crystal & case & theory & remark & segregation energy from a substitutional site in bulk Cu (negative if bound) [eV] \\
\hline
Ru-doped Cu Σ5 (210)[001] symmetric tilt grain boundary (fcc) & substituting on the most open Cu site, one solute atom per 0.86 nm² & r²SCAN & this method missed its lab check & -0.08 \\